Simulation summary

| formula | symmetry | case | method | remark | result |
|---|---|---|---|---|---|
| isolated neutral Ne–In diatomic system | - | state: lowest found, energy reference: free atoms | scalar-relativistic CCSD(T) | not checked against measurements | interaction energy at a separation of 1.8 Å 2.898 eV; interaction energy at a separation of 2 Å 1.421 eV; interaction energy at a separation of 2.2 Å 0.720 eV; interaction energy at a separation of 2.4 Å 0.367 eV; interaction energy at a separation of 2.6 Å 0.183 eV; interaction energy at a separation of 2.8 Å 0.087 eV |
| aqueous [TeO(OH)5]⁻ | - | octahedral, singlet | B3LYP-D4/C-PCM with no outer waters | - | highest harmonic frequency 3751 cm-1 |
| Ruddlesden-Popper Sr3Ti2O7 with 2 Al for Ti and 1 O vacancy in 2 formula units | - | lowest arrangement found, stress-free, space group Cmmm | DFT (PBEsol) | not checked against measurements | lowest zone-center optical phonon frequency of the 23-atom cell without LO-TO splitting 93 cm-1; highest zone-centre optical phonon frequency in the 23-atom cell without LO-TO splitting 785 cm-1 |
| pristine Au(111) | - | surface Au atom (bonded to 9 Au; level with the surface's top heavy atom; one of 16 alike) | RPBE ΔSCF on r2SCAN+rVV10 geometries | the real surface's full reconstruction is left out | Au 4f7/2 core-level binding energy (CLBE, Fermi-level reference, aligned to one measured peak) 83.51 eV; Au 4f7/2 binding energy shift relative to the substrate peak -0.43 eV |
| 3C-SiC | F-43m | Zr on C's site, charge +2, Zr relaxed off the site, like an interstitial beside a vacancy, no free-carrier scattering, 1e20 defects/cm³ | r2SCAN + T-matrix and Boltzmann transport | this method missed its lab check on dopants that give free carriers; the defect's scattering is probably a little low | defect contribution to the mean phonon scattering rate at 2 THz 1.3 ns⁻¹; defect contribution to the mean phonon scattering rate at 3 THz 9.8 ns⁻¹; defect contribution to the mean phonon scattering rate at 4 THz 68 ns⁻¹; defect contribution to the mean phonon scattering rate at 6 THz 440 ns⁻¹; defect contribution to the mean phonon scattering rate at 8 THz 240 ns⁻¹; defect contribution to the mean phonon scattering rate at 12 THz 200 ns⁻¹ |
| 1L-MoSe$_2$ on 1L-WSe$_2$ (antiparallel, AbA CbC) | - | sites lettered from the bottom, anions in capitals, strained to a common lattice, in an applied vertical field D/ε0, positive upward, atoms held fixed, steps are vacuum above minus below, without the applied field's own drop | HSE06 on r2SCAN+rVV10 geometries | not checked against measurements | electrostatic potential difference at -2 V/nm (above minus below, excluding the applied field's own drop) -2230.6 mV; electrostatic potential difference at 0 V/nm (above minus below, excluding the applied field's own drop) -25.9 mV; electrostatic potential difference at 2 V/nm (above minus below, excluding the applied field's own drop) 2178.4 mV |
| a-In–Ga–Zn–O with cation ratio In:Ga:Zn = 1:1:4 | - | O atom (bonded to 4 Zn at 1.90 to 2.07 Å), defect-free, melt-quenched sample 2 | HSE06 on r2SCAN geometries | such values missed their lab check; a learned potential made the glass | ¹⁷O C_Q -1.78 MHz |
| Cu3Al | Pmmn | 0.2 at.% excess Al, with the a axis shorter than b | r2SCAN + transition-state theory with r2SCAN vibrations | this method missed its lab check on diffusion in compounds; leaves out a mechanism that could be faster; a lower path may exist | Arrhenius activation energy of the b-axis net-transport diffusion coefficient (not the tracer one) of Al at 300 °C 1.72 eV; log10 D_Al (cm²/s) at 100 °C, ∥ b, net transport, not tracer -27.4; log10 D_Al (cm²/s) at 300 °C, ∥ b, net transport, not tracer -19.4; log10 D_Al (cm²/s) at 400 °C, ∥ b, net transport, not tracer -17.1; D$_0$ of Al for net transport (not tracer), ∥ b 5e-05 cm²/s; b-axis diffusion activation volume of Al for net transport, not tracer diffusion 0.82 atomic volumes |
| OH adsorbed on Rh(111) precovered with 1.9 acac per nm² | - | 1.57 nm² cell, acac: acetylacetonate | RPBE//rev-vdW-DF2 | the same calculation in rev-vdW-DF2 missed its lab check on clean surfaces; the clean surface's cell may differ in width | ΔE$_{ads}$ relative to the clean surface (positive = weaker adsorption) -0.10 eV |
| am-Ga$_2$O$_3$ | - | Ga atom (bonded to 5 O; 2.51 Å from the defect) at interstitial H (charge -1; as a hydroxyl; nearest metals Ga at 2.5 Å, Ga at 2.5 Å, Ga at 2.8 Å, Ga at 3.0 Å and Ga at 3.0 Å) | LAK on r2SCAN geometries | such values missed their lab check; a learned potential made the glass; metals trap two of the electrons, and in HSE06 such forms are almost never as stable as charge +1; includes a lasting rearrangement of the glass | gallium-71 quadrupolar coupling C_Q -19.5 MHz |
| an O vacancy near the interface of amorphous HfO2 on amorphous In2O3 | - | 0.3 Å into the amorphous In2O3 from interface 2, total charge +1, reaction: H in the O vacancy → the vacancy + H on a nearby anion | DFT (r2SCAN) | one path at one site in one model; the products have a lower arrangement; not checked against measurements | reverse barrier 0.62 eV; energy of reaction (final minus initial state) 0.69 eV |
| the aqueous cleavage of the Si-O bond of SiH-O at a corner of the cage Si4O6, whose other corners bear H (a cluster model of hydrogen silsesquioxane) by water | - | 3 further explicit waters, in pure water, associative path | PBE0-D3(BJ)/SMD//B3LYP-D4 | this method missed its lab check; no saddle was found, so a constrained structure stands in for it | free energy of the Si–O bond-forming transition state TS1 relative to the isolated reactants at 25 °C 29.9 kJ/mol |
| gas-phase reaction MoF5(NH2) → MoF5 + NH2 | - | - | a collision-limit estimate on r2SCAN-D4//PBE0-D3(BJ) | not checked against measurements | log10 of the upper limit to the high-pressure-limit rate constant (s⁻¹) at 200 °C -7.4; log10 of the upper limit to the high-pressure-limit rate constant (s⁻¹) at 300 °C -2.8; log10 of the upper limit to the high-pressure-limit rate constant (s⁻¹) at 400 °C 0.4 |
| gas-phase reaction BH2(iBu) → BH + isobutane | - | - | PBE0-D3(BJ) | not checked against measurements | Δ‡H at 298 K (one step) 383.9 kJ/mol; single-step entropy of activation, ΔS‡, at 298 K and 1 bar 1 J/(mol K) |
| non-crystalline SiO$_2$ with 4.1 surface OH groups per square nanometer | - | reaction MoOF4 → MoOF3* + F* at a full inhibitor layer of acetic acid (bound by AcOH + OH* → C2H3O2* + H2O; 3.4 per nm²), slab cell with a surface area of 1.45 nm² | rev-vdW-DF2//r2SCAN+rVV10 | not checked against measurements; one patch of a glass that a learned potential made; the slab has a lower form | ΔE‡ relative to the separated reactants 0.73 eV; E$_a$ from the adsorbed state 1.60 eV; ΔE$_{TS}$, inhibited minus uninhibited surface, each at its best site 0.79 eV; reaction energy to the adsorbed products, relative to the separated reactants 0.60 eV |
| the transition state of the gas-phase ligand exchange Ga(CH3)3 + SiH(CH3)3 → GaH(CH3)2 + Si(CH3)4 | - | singlet path | ωB97X-D3(BJ) | - | magnitude of the imaginary vibrational frequency 257 cm-1; r(Ga–Si) for the extra bond linking the two reactants 2.68 angstrom; Mayer bond order of the additional Ga–Si bond between the two reactants 0.27; Hirshfeld group charge Q of the atoms originating from the first reactant -0.06 e |
| CHC(ads) → CH(ads) + C(ads) on mixed-terminated (Al/Rh) RhAl(110) | - | - | rev-vdW-DF2 | - | breaking C–C bond length in the transition state 2.21 angstrom; ν$_{imag}$ of the transition state (magnitude, slab frozen) 270 cm-1; Q$_{ads}$^TS (Bader, net) -1.81 e; ΔZPE‡ (forward) -0.06 eV |
| HfCl$_3$⁻ formation through loss of neutral SiH$_3$ in DEA to gaseous Hf(SiH$_3$)Cl$_3$ | - | - | CCSD(T)//ωB97X-D3(BJ) | not checked against measurements | thermochemical threshold at 0 K 1.20 eV |
| adsorbed NbBr$_5$ + adsorbed Si → adsorbed NbBr$_4$ + adsorbed SiBr on Si-terminated NbSi$_2$(10$\bar{1}$2) | - | - | harmonic transition-state theory on r2SCAN+rVV10//rev-vdW-DF2 | the same calculation in rev-vdW-DF2 missed its lab check on barriers; further bonds break past the saddle | log10 of the forward rate constant in site⁻¹ s⁻¹ at 200 °C and unit coverages 7.8; log10 of the forward rate constant in site⁻¹ s⁻¹ at 300 °C and unit coverages 8.7; log10 of the forward rate constant in site⁻¹ s⁻¹ at 400 °C and unit coverages 9.3; log10(k$_{rev}$/s⁻¹) at 300 °C, per site at unit coverages -0.1 |
| gas-phase silyl group transfer between WCl$_5$ and SiHCl$_3$ producing W(SiCl$_3$)Cl$_4$ and HCl | - | - | ωB97X-D3(BJ) | - | length of the new tungsten–silicon bond in the first reaction product 2.49 angstrom; Mayer's bond order for the new tungsten-silicon bond in the first-listed product 0.86; Hirshfeld partial charge on the W atom of the first product 0.36 e; newly formed H–Cl bond distance in product 2 1.28 angstrom; H–Cl Mayer bond order in the second product (new bond) 0.99 |
| wurtzite GaN co-doped with Ca (8.33% of cation sites) and Hf (8.33% of cation sites) | - | σ = 0, Ga$_{40}$Ca$_4$Hf$_4$N$_{48}$ SQS (one configuration), lowest path found for P reversal of 48 f.u., no constraint on the path | DFT (LDA) | not checked against measurements | barrier height for polarization switching 92.4 meV per formula unit |
| third transition state in the aqueous cleavage of the Si-O bond of Si(OSiH3)F2-OSiH3 (a cluster model of SiO2) by water (helped by H2SO4) | - | 3 further explicit waters, etchant at 1 mol/L, its parts already together, associative path; at this point: Si-O breaks | ωB97M-V/SMD//B3LYP-D4 | - | Si–O(leaving group) Wiberg bond index 0.20; intrinsic atomic orbital partial charge on the central silicon atom 2.01 e; net atomic charge of the leaving O from IAO population analysis -0.86 e |
| Ir(111), with a quarter layer of O in fcc hollows (2×2) | - | surface Ir atom (bonded to H and 9 Ir; 1.2 Å below the adsorbate-free surface's top heavy atom) beside intact adsorbed SiH2Cl2, coverage 0.98 per nm² | r2SCAN+rVV10 | at best metastable, as a reacted form is lower | Ir–H bond length 1.75 angstrom; smallest bond length d(Ir–Ir) 2.72 angstrom; max. Ir-Ir bond distance 2.73 angstrom |
| H-covered Si(001)-2×1, with one Sb atom in the nearest like top site that isn't bonded to the site | - | reaction H* + H* → H2(g) (recombinative desorption) at neighbouring atoms of two dimers in one row (Si-H and Si-H), no H on Sb, 2.36 nm² cell | ωB97M-V//r2SCAN+rVV10 | not checked against measurements | energy change of reaction, final state = separated products 2.72 eV; energy change of reaction up to the adsorbed products 2.67 eV; E$_{des}$ (product) 0.05 eV |